Simulation summary

We ran PBEsol on Y6BeI12 (yttrium beryllium iodide) in R-3, rhombohedral and found that its net magnetization is 0.00 μB/atom.

We ran r²SCAN+rVV10 on La3MgO (lanthanum magnesium oxide) in Pm-3m, cubic and found that its net magnetization is 0.00 μB/atom.

When BN in P-6m2, hexagonal (carriers: holes) is calculated with PBEsol, with HSE06's band energies, the μ_p along the axis of maximum hole mobility, from full matrix elements is 220 cm² V⁻¹ s⁻¹, the μ_p in the basal plane of a uniaxial (tetragonal, trigonal or hexagonal) crystal is 220 cm² V⁻¹ s⁻¹, the c-axis hole mobility (tetragonal, trigonal or hexagonal crystal) is 6 cm² V⁻¹ s⁻¹, the weighted hole mobility μ(m*_DOS/m_e)^(3/2) is 2200 cm² V⁻¹ s⁻¹, the hole momentum relaxation time is 140 fs and the magnitude of the Seebeck coefficient at a hole concentration of 10¹⁸ cm⁻³ in that model is 670 uV/K.

We ran Meep, on r²SCAN with the gap of HSE06 on Pb2AlTaO6 (lead aluminum tantalum oxide) in Fm-3m, cubic and found that its wire-grid polarizer extinction ratio at 193 nm is 30.5 dB and its WGP transmission T (λ = 193 nm) is 26 %.

We ran HSEsol on Mn2GaAlSi2 in P4mm and found that its theoretical direct band gap is 2.02 eV, its theoretical band gap in the presence of spin-orbit coupling is 1.53 eV and its energy relative to competing phases is 126 meV/atom.

We ran r2SCAN on half-Heusler TaRuSb and found that its net magnetization is 0.00 μB/atom.

When KMgHF2 in P2/m is calculated with r²SCAN+rVV10, the bulk modulus is 62 GPa.

We ran self-consistent phonons (a learned potential corrected by r²SCAN+rVV10, on DFT's structure as the potential relaxed it when warm) on Ag2Mg5Cd3I18 (silver magnesium cadmium iodide) in C2, monoclinic and found that its anharmonicity score σ^A at 300 K from SCPH using an r2SCAN+rVV10-corrected MLIP is 0.37.

We ran HSE06 with spin-orbit coupling where it matters on NaSmGeO4 in Pnma, orthorhombic (remark: without spin-orbit coupling) and found that its electron effective mass m* is 0.45 m₀.

When B1 ScS is calculated with r2SCAN, the 300 K resistivity of 8-nm-wide square nanowires from r2SCAN, corrected for spin-orbit interaction where applicable is 38.2 μΩ·cm, the r2SCAN Drude scattering time τ of electrons at 300 K, including any SOC correction is 3.4 fs, the r2SCAN Ziman electron-phonon resistivity at 77 K, SOC-corrected where applicable is 5.37 μΩ·cm, the unscreened plasma frequency (r2SCAN, spin-orbit corrected where applicable) is 6.70 eV, the phonon-limited (1/ρ)(dρ/dT) at T = 300 K is 0.358 % per K and the ρ_max/ρ_min over directions (r2SCAN, SOC-corrected where applicable) is 1.00.

When Bi2Ir2O7 in P21 is calculated with r2SCAN, the bulk modulus is 160 GPa.

We ran r2SCAN on the (210) surface of Mg2Ti3O8 in P4332 and found that its surface energy σ is 1.13 J/m².

We ran HSE06, with r²SCAN's spin-orbit correction on MgGa2SiAs4 in I-4 (wavelength: 670, thickness: 2500, diameter: 30, bias: 5, gap: HSE06, bands: semilocal) and found that its theoretical photodiode E_g is 1.25 eV.

In the lab, Zn3As2 (phase not stated) shows a Young's modulus of 62.3 GPa (polycrystal, ultrasonic wave velocities). When Zn3As2 (zinc arsenide) in P-1, triclinic is calculated with r2SCAN, the shear modulus of elasticity is 31 GPa and the tensile modulus is 80 GPa.

When SrSi2O5 in Pnma, orthorhombic is calculated with r²SCAN+rVV10, the theoretical VBM–CBM gap is 5.39 eV.

As measured, CoO(OH) (heterogenite, R-3m) has a density of 4.931 g/cm³ (calculated from X-ray cell). When CoO(OH) in Pnma, orthorhombic is calculated with r²SCAN+U, the volumetric mass density is 5.40 g cm⁻³ and the energy relative to competing phases is 22 meV/atom.

When Au4Ga3IrO8 (gold gallium iridium oxide) in P6_3/mmc, hexagonal (temperature: 300, grain: 50) is calculated with Boltzmann equation in PET-MAD, on a structure that the potential relaxed and DFT didn't, the MLIP-BTE ratio of four-phonon to total scattering for heat-conducting modes at T = 300 K is 10.6 %, the phonon mean free path at 50% cumulative lattice thermal conductivity at 300 K (BTE, machine-learning potential) is 78.2 nm, the a-axis lattice thermal conductivity at 300 K (BTE, machine-learned potential) is 13.07 W/m·K, the κ_ph,b (300 K, MLIP + BTE) is 13.07 W/m·K, the lattice thermal conductivity along [001] at 300 K obtained by solving the BTE with MLIP force constants is 18.57 W/m·K and the κ_l,avg (grain size 50 nm, 300 K, MLIP-BTE) is 5.56 W/m·K.

When InGe2As in Pmm2 (temperature: 300) is calculated with Boltzmann equation in r²SCAN+rVV10 (remark: without scattering by electrons), the isotropically averaged lattice contribution to the thermal conductivity at 300 K (vdW-corrected r2SCAN) is 13.4 W/m·K, the worst-direction phonon thermal conductivity k_ph at 300 K (Boltzmann transport, r2SCAN) is 11.72 W/m·K and the ratio of κ_L in the most conductive direction to that in the least conductive at 300 K (Boltzmann transport, r²SCAN) is 1.38.

We ran HSE06 on CsSn3SiB7N7F11 in P1, triclinic and found that its formation enthalpy is -2.05 eV/atom.

When Cu3ZnScTe4 in P-43m is calculated with r2SCAN, the formation enthalpy is -0.46 eV/atom.

When Mg2In2S5 (magnesium indium sulfide) in P-3m1, trigonal is calculated with optB86b-vdW, the theoretical direct band gap is 1.13 eV.

When Ca2PdO4 (calcium palladium oxide) in Pbam, orthorhombic is calculated with r2SCAN, the bulk modulus is 126 GPa.

When Lu2Hf5N8 (lutetium hafnium nitride) in I4/mmm, tetragonal is calculated with r2SCAN, the bulk modulus is 225 GPa.

When Zr8Re intermetallic in C2/m, monoclinic is calculated with r2SCAN, the net magnetization is 0.00 μB/atom.